DFT results

La6CN2(001) slab (P-1), 8.3 Å film
functional: PBEsol
surface energy per unit area: 0.74 J m-2

BiSnAg(100) slab (I4mm), 5.0 Å film
functional: LDA
surface energy per unit area: 0.63 J m-2

AlAu(100) slab (Pnma), 6.2 Å film
functional: SevenNet-0 (machine-learned potential)
surface energy per unit area: 0.74 J m-2

CuYSi(11-20) slab (P6_3/mmc), 10.2 Å film
functional: HSE06
remark: doubtful: it includes the strain energy of another functional's geometry
surface energy per unit area: 1.65 J m-2

TlFeBr3 (Pnma), (010) surface, 7.6 Å film
functional: PBEsol
surface energy per unit area: 0.07 J m-2

BiTeS2O(100) slab (P4/nmm), 11.8 Å film
functional: r2SCAN
surface energy per unit area: 0.37 J m-2

BaCuPS4 (I-4), (100) surface, 16.9 Å film
functional: HSE06
surface energy per unit area: 0.11 J m-2

ScZr4In (Cmmm), (010) surface, 7.1 Å film
functional: r2SCAN
surface energy per unit area: 1.99 J m-2

Ga3VNb4(101) slab (I4/mcm), 6.7 Å film
functional: SevenNet-0 (machine-learned potential)
surface energy per unit area: 2.09 J m-2

ZrS2 (P21/m), (100) surface, 14.4 Å film
functional: MACE-MPA-0 (machine-learned potential)
surface energy per unit area: 0.09 J m-2

CrAgTe2(10-10) slab (R-3m), 4.5 Å film
functional: WC
remark: doubtful: it includes the strain energy of another functional's geometry
surface energy per unit area: 0.50 J m-2

PbK2SeTe(010) slab (P2_1/m), 9.0 Å film
functional: PBEsol+D3
remark: doubtful: it includes the strain energy of another functional's geometry
surface energy per unit area: 0.25 J m-2

Ga2BN3(100) slab (Imm2), 8.8 Å film
functional: PBEsol
surface energy per unit area: 1.55 J m-2

MoZnN2(11-20) slab (P6_3/mmc), 4.3 Å film
functional: HISS
remark: doubtful: it includes the strain energy of another functional's geometry
surface energy per unit area: 2.71 J m-2

La2Pd2Cu (Immm), (100) surface, 6.8 Å film
functional: PET-OMat-S (machine-learned potential)
surface energy per unit area: 0.92 J m-2

HfScN2(11-20) slab (R-3m), 6.3 Å film
functional: PBEsol
surface energy per unit area: 3.14 J m-2

ZrHf2CN2(100) slab (Immm), 9.7 Å film
functional: r2SCAN
surface energy per unit area: 3.21 J m-2

La3Zn2Al (P4/mmm), (110) surface, 13.0 Å film
functional: BEEF-vdW
remark: doubtful: it includes the strain energy of another functional's geometry
surface energy per unit area: 0.86 J m-2

Ru2IrSi3 (P4/mmm), (110) surface, 6.3 Å film
functional: HSEsol
remark: doubtful: it includes the strain energy of another functional's geometry
surface energy per unit area: 1.45 J m-2

Ag3Te2 (P-421m), (101) surface, 8.3 Å film
functional: PBEsol
surface energy per unit area: 0.30 J m-2

Fe3CoNi6 (P21/m), (010) surface, 8.0 Å film
functional: HSE06
remark: doubtful: it includes the strain energy of another functional's geometry
surface energy per unit area: 1.77 J m-2

Ga3AlAs3Sb (R3m), (11-20) surface, 4.1 Å film
functional: PBEsol
surface energy per unit area: 0.53 J m-2

NiSeO3 (Pnma), (100) surface, 8.8 Å film
functional: HSE06
remark: not the ground state
surface energy per unit area: 0.52 J m-2

LaTeSe2O(101) slab (P4/nmm), 7.9 Å film
functional: r2SCAN
surface energy per unit area: 0.62 J m-2

Pt2La2Ca(101) slab (P4/mbm), 14.4 Å film
functional: HSE06
remark: doubtful: it includes the strain energy of another functional's geometry
surface energy per unit area: 0.98 J m-2

CrB-type WB(100) slab, 7.9 Å film
functional: r2SCAN
surface energy per unit area: 3.85 J m-2

L12 Al3Ti(111) slab, 9.1 Å film
functional: EAM (force field)
surface energy per unit area: 0.92 J m-2

B3N2P(100) slab (I-4m2), 4.2 Å film
functional: PET-OMAD-S (machine-learned potential)
surface energy per unit area: 1.76 J m-2

ZnMn2C(11-20) slab (R3m), 5.6 Å film
functional: MACE-MPA-0 (machine-learned potential)
surface energy per unit area: 2.09 J m-2

SnCd2S2Se(11-20) slab (P3m1), 7.9 Å film
functional: PBEsol
surface energy per unit area: 0.44 J m-2

W2Pt3Pd (Pmm2), (110) surface, 4.5 Å film
functional: mBEEF
remark: doubtful: it includes the strain energy of another functional's geometry
surface energy per unit area: 2.00 J m-2

Lu2O2Se(11-20) slab (P-3m1), 7.4 Å film
functional: PET-MAD-S 1.6 (machine-learned potential)
surface energy per unit area: 1.25 J m-2